We ran r2SCAN molecular dynamics on the recoil ejection of Si from the surface of clean Si0.5Ge0.5(100)-p(2×2) surface with buckled dimers (kick 25° from the outward normal at a random open azimuth to the Si atom, which has 3 Si-Ge bonds to the surface and lies 0.88 Å below the highest atom, 1.22 nm² cell at 0 K, one trajectory after a recoil of 6.818 eV) and found that its outward z-displacement of Si at time 93.01 fs is 3.56 angstrom and its outward z-displacement of Si at time 118.68 fs is 4.03 angstrom.

We ran r2SCAN molecular dynamics on the recoil ejection of Si from the surface of Si(111), with one CH3 on each top Si atom (kick along the outward normal to the Si atom, which has 4 Si-Si bonds to the surface and lies 3.09 Å below the highest atom, 1.15 nm² cell at 0 K, one trajectory after a recoil of 16.5 eV) and found that its outward z-displacement of Si at time 5.14 fs is 0.54 angstrom, its outward z-displacement of Si at time 10.62 fs is 1.07 angstrom, its outward z-displacement of Si at time 15.57 fs is 1.52 angstrom, its outward z-displacement of Si at time 22.27 fs is 2.05 angstrom, its outward z-displacement of Si at time 30.32 fs is 2.59 angstrom and its outward z-displacement of Si at time 37.8 fs is 3.00 angstrom.